Calculated properties

Ba2CuTeO6 in I4/mmm; HSE06 hybrid DFT; theoretical minimum vertical gap between the valence and conduction bands 3.09 eV
Ni7O8 in Pmmm; r2SCAN+U; theoretical minimum vertical gap between the valence and conduction bands 0.69 eV
Cs₂(OH)Br in P2₁/m; HSE06 hybrid DFT; theoretical minimum vertical gap between the valence and conduction bands 5.17 eV
BC2N in Pmmn; r2SCANh; theoretical minimum vertical gap between the valence and conduction bands 2.10 eV; ρ 2.19 g cm⁻³; energy above the lowest-energy combination of other phases 255 meV/atom
KBr in Pm-3m; HSE06 hybrid DFT; theoretical minimum vertical gap between the valence and conduction bands 5.63 eV [measured: KBr (Fm-3m): band gap = 7.6 eV]
RbAgBi2Se4 in Cmc21; HSE06 hybrid DFT; theoretical minimum vertical gap between the valence and conduction bands 1.20 eV
AgCd₂InSe₄ in I-4; HSE06 hybrid DFT; theoretical minimum vertical gap between the valence and conduction bands 1.15 eV
Cr₂F₅ in C2/m; r2SCAN+U; theoretical minimum vertical gap between the valence and conduction bands 2.91 eV
PdF₄ in I-4; HSE06 hybrid DFT; theoretical minimum vertical gap between the valence and conduction bands 3.00 eV
Ba3Sr2Fe3O12 in P1; r2SCAN+U; theoretical minimum vertical gap between the valence and conduction bands 1.31 eV
Ca₃AsBr₃ in Pm-3m; HSE06 hybrid DFT; theoretical minimum vertical gap between the valence and conduction bands 2.49 eV
NaSr₂GdTe₄ in Cmmm; r2SCAN meta-GGA; theoretical minimum vertical gap between the valence and conduction bands 1.87 eV
TlCdF3 in Pm-3m; HSE06 hybrid DFT; theoretical minimum vertical gap between the valence and conduction bands 5.52 eV
Co₅Al₃O₁₂ in Pc; r2SCAN+U; theoretical minimum vertical gap between the valence and conduction bands 2.40 eV
Cs2AgTaS4 in C2; HSE06 hybrid DFT; theoretical minimum vertical gap between the valence and conduction bands 3.51 eV
RbLi₂TaO₄ in Ama2; HSE06 hybrid DFT; theoretical minimum vertical gap between the valence and conduction bands 5.86 eV